Computed values

According to r²SCAN shifted to the HSE06 gap, K2Be2Si6O15 (#36) has a refractive index at 589 nm for light polarized along a of 1.52, a refractive index n along [010] at λ = 589 nm of 1.53 and a refractive index n in the crystallographic c direction at λ = 589 nm of 1.53.
At the r²SCAN+rVV10 shifted to the HSE06 gap level, Rb2Sr2NpS6 (rubidium strontium neptunium sulfide) (#12) shows a principal refractive index at 589 nm (axis inclined 31° to c) of 2.53, an index of refraction at 46° to the b-axis for a wavelength of 589 nm of 2.80 and a n (λ = 589 nm, E at 40° to a) of 3.14.
At the r²SCAN+rVV10 shifted to the HSE06 gap level, C2H7O8P2Yb (#2) shows a principal refractive index at 589 nm (axis inclined 31° to c) of 1.57, an index of refraction at 589 nm for light polarized almost perpendicular to the ac-plane of 1.58 and a n (λ = 589 nm, E at 37° to a) of 1.62.
At the r²SCAN+rVV10 shifted to the HSE06 gap level, BaAgCmSe3 (Cmcm) shows a refractive index at 589 nm for light polarized along a of 2.88, a refractive index n along [010] at λ = 589 nm of 2.78 and a refractive index n in the crystallographic c direction at λ = 589 nm of 2.84.
At the r²SCAN+rVV10 shifted to the HSE06 gap level, C20H26CoF8N4O10 (P-1) shows an index of refraction at 23° to the b-axis for a wavelength of 589 nm of 1.47, a principal refractive index at 589 nm (axis inclined 33° to c) of 1.52 and a n (λ = 589 nm, E at 46° to a) of 1.57.
According to r²SCAN+rVV10 shifted to the HSE06 gap, Cs2SrCu2Cl6 (cesium strontium copper chloride) (#12) has a refractive index n in the crystallographic c direction at λ = 589 nm of 1.71, a refractive index n along [010] at λ = 589 nm of 1.73 and a refractive index at 589 nm normal to the bc plane of 1.74.
At the r²SCAN+U+rVV10 shifted to the HSE06 gap level, CsYCo2Br8 (C2/m) shows a refractive index n along [010] at λ = 589 nm of 1.82, a n (λ = 589 nm, E at 37° to a) of 1.83 and a principal refractive index at 589 nm (axis inclined 25° to c) of 1.87.
According to r²SCAN shifted to the HSE06 gap, barium vanadium sulfide (#62) has a refractive index at 589 nm for light polarized along a of 3.77, a refractive index n along [010] at λ = 589 nm of 2.98 and a refractive index n in the crystallographic c direction at λ = 589 nm of 3.32.
According to r²SCAN+rVV10 shifted to the HSE06 gap, RbPbPaS4 (rubidium lead protactinium sulfide) (#74) has a refractive index at 589 nm for light polarized along a of 2.63, a refractive index n along [010] at λ = 589 nm of 2.59 and a refractive index n in the crystallographic c direction at λ = 589 nm of 2.65.
At the r²SCAN+rVV10 shifted to the HSE06 gap level, C10H8Hg2N6S4 (#15) shows a n (λ = 589 nm, E at 12° to a) of 1.89, a refractive index n along [010] at λ = 589 nm of 2.00 and a principal refractive index at 589 nm (axis inclined 37° to c) of 2.08.
According to r²SCAN+rVV10 shifted to the HSE06 gap, C10H12N2O2 (#2) has an index of refraction at 38° to the b-axis for a wavelength of 589 nm of 1.53, a principal refractive index at 589 nm (axis inclined 45° to c) of 1.87 and a principal refractive index at 589 nm (axis inclined 48° to c) of 2.32.
At the r²SCAN+rVV10 shifted to the HSE06 gap level, CsLiZnCl4 (cesium lithium zinc chloride) (#11) shows a refractive index n along [010] at λ = 589 nm of 1.69, a n (λ = 589 nm, E at 24° to a) of 1.70 and a principal refractive index at 589 nm (axis inclined 39° to c) of 1.71.
At the r²SCAN+rVV10 shifted to the HSE06 gap level, C11H12Cl2N2OS2 (#2) shows an index of refraction at 49° to the b-axis for a wavelength of 589 nm of 1.71, a principal refractive index at 589 nm (axis inclined 11° to c) of 1.88 and an index of refraction at 48° to the b-axis for a wavelength of 589 nm of 1.98.
At the r²SCAN shifted to the HSE06 gap level, RaCaSn intermetallic (#62) shows a refractive index at 589 nm for light polarized along a of 3.73, a refractive index n along [010] at λ = 589 nm of 3.57 and a refractive index n in the crystallographic c direction at λ = 589 nm of 3.63.
According to r²SCAN shifted to the HSE06 gap, cuspidine-type Nd4Ga2O9 has a principal refractive index at 589 nm (axis inclined 27° to c) of 1.90, a n (λ = 589 nm, E at 46° to a) of 1.91 and a refractive index n along [010] at λ = 589 nm of 1.91.
According to r²SCAN+rVV10 shifted to the HSE06 gap, K3Nd3US8 (R-3m) has an ordinary refractive index at 589 nm of 2.20 and a refractive index n in the crystallographic c direction at λ = 589 nm of 2.00.